Calculated properties

We ran r2SCAN on CaCuAl (Pnma) and found that its field gradient Vzz (Ca) is 1.83 ×10²¹ V/m², its field gradient's asymmetry (Ca) is 0.14, its quadrupole coupling size (Ca) is 1.80 MHz, its highest NQR line (Ca) is 0.386 MHz, its field gradient Vzz (Cu) is 4.79 ×10²¹ V/m² and its field gradient's asymmetry (Cu) is 0.09. We ran r2SCAN on Ta6CoAs2 (P-62m) and found that its field gradient Vzz (Co) is -4.31 ×10²¹ V/m², its field gradient's asymmetry (Co) is 0.00, its quadrupole coupling size (Co) is 43.8 MHz, its highest NQR line (Co) is 9.38 MHz, its field gradient Vzz (As) is 0.16 ×10²¹ V/m² and its field gradient's asymmetry (As) is 0.00. We ran r2SCAN on YMgRh4Ga2 (P4/mmm) and found that its field gradient Vzz (Rh) is -1.96 ×10²¹ V/m² and its field gradient's asymmetry (Rh) is 0.01. When Ac2H2TeSe (P-3m1) is calculated with r2SCAN, the field gradient Vzz (Te) is 7.66 ×10²¹ V/m², the field gradient's asymmetry (Te) is 0.00, the field gradient Vzz (Se) is 1.93 ×10²¹ V/m² and the field gradient's asymmetry (Se) is 0.00. We ran r2SCAN on Mg4Ir7P6 (Im-3m) and found that its field gradient Vzz (Mg) is 3.44 ×10²¹ V/m², its field gradient's asymmetry (Mg) is 0.00, its quadrupole coupling size (Mg) is 16.5 MHz, its highest NQR line (Mg) is 4.96 MHz, its field gradient Vzz (P) is -0.36 ×10²¹ V/m² and its field gradient's asymmetry (P) is 0.00. When C13H19NO3 (P21) is calculated with r2SCAN+rVV10, the field gradient Vzz (N) is -10.9 ×10²¹ V/m², the field gradient's asymmetry (N) is 0.08, the quadrupole coupling size (N) is 5.36 MHz and the highest NQR line (N) is 4.13 MHz. We ran r2SCAN on Fe3Al13 (R3c) and found that its field gradient Vzz (Fe) is 3.07 ×10²¹ V/m² and its field gradient's asymmetry (Fe) is 0.07. We ran r2SCAN+U on Rb2CrF5 (Pnma) and found that its field gradient Vzz (Cr) is -3.08 ×10²¹ V/m², its field gradient's asymmetry (Cr) is 0.09, its quadrupole coupling size (Cr) is 11.2 MHz and its highest NQR line (Cr) is 5.60 MHz. When LuWO4 (I41/a) is calculated with r2SCAN+U, the field gradient Vzz (O) is -3.88 ×10²¹ V/m², the field gradient's asymmetry (O) is 0.99, the quadrupole coupling size (O) is 2.40 MHz and the highest NQR line (O) is 0.637 MHz. We ran r2SCAN on Pd5GaSe (P4/mmm) and found that its field gradient Vzz (Ga) is -1.36 ×10²¹ V/m², its field gradient's asymmetry (Ga) is 0.00, its quadrupole coupling size (Ga) is 5.63 MHz, its highest NQR line (Ga) is 2.82 MHz, its field gradient Vzz (Se) is 4.22 ×10²¹ V/m² and its field gradient's asymmetry (Se) is 0.00. When La8NiIr5 (I-4) is calculated with r2SCAN, the field gradient Vzz (Ni) is -6.58 ×10²¹ V/m², the field gradient's asymmetry (Ni) is 0.00, the quadrupole coupling size (Ni) is 25.8 MHz and the highest NQR line (Ni) is 12.9 MHz. We ran r2SCAN on La5InGa4 (P4/mmm) and found that its field gradient Vzz (In) is -2.11 ×10²¹ V/m², its field gradient's asymmetry (In) is 0.00, its quadrupole coupling size (In) is 39.4 MHz and its highest NQR line (In) is 6.56 MHz.